Simulation summary

Q: What does HSE06 give for LiBeP (P4/nmm, No. 129) (anion: P)?
A: The energy of hydrolysis to PH3 is -2.11 eV per H₂O.

Q: What does r²SCAN give for BeSnP₂ (I4̄2d, No. 122) (anion: P)?
A: The energy of hydrolysis to PH3 is -2.28 eV per H₂O.